formula & space group & case & functional & ¹³C hyperfine tensor eigenvalue with the smallest absolute value [MHz] & middle principal component of the carbon-13 HFC tensor (ordered by magnitude) [MHz] & largest-magnitude principal value of the ¹³C hyperfine tensor [MHz] & core-polarization correction to the ¹³C Fermi-contact hyperfine coupling [MHz] \\
\hline
4H-carborundum & P6_3mc, no. 186 & nitrogen–vacancy defect pair (N(C)–V(C)), 4H polytype, charge 0, spin 1/2, on the hexagonal site of C and the quasi-cubic site of C, about Cs symmetry, nucleus: C with 4 Si at 1.87 to 1.89 Å, 1.88 Å from the atom with the most spin, mean of 2 alike & hybrid DFT (HSE06) & 4.62 & 5.00 & 10.9 & -1.62 \\